Simulation summary

Task: estimate the r2SCAN+rVV10 result for FeB$_{2}$ (Pnma).
Answer: elongation of the Wulff shape 1.08, flatness of the equilibrium crystal shape 1.14, percentage area of the main crystallographic form in the equilibrium habit 22 %, mean specific surface energy of the Wulff polyhedron 3.403 J/m^2, formation energy E$_{f}$ of 5 nm NPs 0.033 eV atom⁻¹ and ECS sphericity 0.95

Q: What does r2SCAN give for M-Ta$_{3}$LiO$_{8}$?
A: The elongation of the Wulff shape is 1.22, the flatness of the equilibrium crystal shape is 1.1, the percentage area of the main crystallographic form in the equilibrium habit is 36 %, the mean specific surface energy of the Wulff polyhedron is 1.103 J/m^2, the formation energy E$_{f}$ of 5 nm NPs is -2.937 eV atom⁻¹ and the ECS sphericity is 0.92.

Q: What does r2SCAN+rVV10 give for SnCd$_{2}$Pm (P4/mmm)?
A: The elongation of the Wulff shape is 1, the flatness of the equilibrium crystal shape is 1.178, the percentage area of the main crystallographic form in the equilibrium habit is 35 %, the mean specific surface energy of the Wulff polyhedron is 1.09 J/m^2, the formation energy E$_{f}$ of 5 nm NPs is -0.313 eV atom⁻¹ and the ECS sphericity is 0.96.

Task: estimate the r2SCAN result for PdTe5 (P2/m).
Answer: elongation of the Wulff shape 1.01, flatness of the equilibrium crystal shape 1.661, percentage area of the main crystallographic form in the equilibrium habit 46 %, mean specific surface energy of the Wulff polyhedron 0.16 J/m^2, formation energy E$_{f}$ of 5 nm NPs -0.092 eV atom⁻¹ and ECS sphericity 0.83

Q: What does r2SCAN+rVV10 give for AgHg2AlTe4 (I-42m)?
A: The elongation of the Wulff shape is 1, the flatness of the equilibrium crystal shape is 1.32, the percentage area of the main crystallographic form in the equilibrium habit is 50 %, the mean specific surface energy of the Wulff polyhedron is 0.31 J/m^2, the formation energy E$_{f}$ of 5 nm NPs is -0.196 eV atom⁻¹ and the ECS sphericity is 0.90.

Task: estimate the r2SCAN+rVV10 result for Bi$_{3}$TeSe$_{3}$ (P2$_{1}$/m).
Answer: elongation of the Wulff shape 1.14, flatness of the equilibrium crystal shape 2.138, percentage area of the main crystallographic form in the equilibrium habit 41 %, mean specific surface energy of the Wulff polyhedron 0.21 J/m^2, formation energy E$_{f}$ of 5 nm NPs -0.205 eV atom⁻¹ and ECS sphericity 0.81

Q: What does r2SCAN+rVV10 give for CdAu$_{2}$Sm$_{2}$ (P4/mbm)?
A: The elongation of the Wulff shape is 1, the flatness of the equilibrium crystal shape is 1.04, the percentage area of the main crystallographic form in the equilibrium habit is 35 %, the mean specific surface energy of the Wulff polyhedron is 1.23 J/m^2, the formation energy E$_{f}$ of 5 nm NPs is -0.573 eV atom⁻¹ and the ECS sphericity is 0.96.

Task: estimate the r2SCAN result for ZnMnSb (P2$_{1}$/m).
Answer: elongation of the Wulff shape 1.06, flatness of the equilibrium crystal shape 1.38, percentage area of the main crystallographic form in the equilibrium habit 40 %, mean specific surface energy of the Wulff polyhedron 0.648 J/m^2, formation energy E$_{f}$ of 5 nm NPs -0.023 eV atom⁻¹ and ECS sphericity 0.89